At the r2SCAN+D3(BJ) level, Sn₄S₇Te in Pm (remark: without LO-TO splitting) shows a highest-frequency Γ mode without LO–TO splitting of 346 cm⁻¹.